First-principles data

| Formula | Symmetry | Method | Lattice constant a [Å] | Lattice constant c [Å] | Density [g/cm³] | Mean distance to the nearest neighbour [Å] |
|---|---|---|---|---|---|---|
| VMn₃Li₂O₈ | R-3m | GGA-PBEsol | 5.712 | 14.17 | 4.451 | 1.927 |